Q: What does r²SCAN give for MnGe2Te2F2 in P-4m2 (remark: has imaginary modes)?
A: The largest imaginary phonon frequency is -164 cm-1, the max. phonon frequency is 347 cm-1 and the highest zone-centre LO frequency is 329 cm-1.

Task: estimate the r²SCAN result for orthorhombic F11Ge2Sr in Ima2 (remark: has imaginary modes).
Answer: largest imaginary phonon frequency -99 cm-1, max. phonon frequency 723 cm-1 and highest zone-centre LO frequency 716 cm-1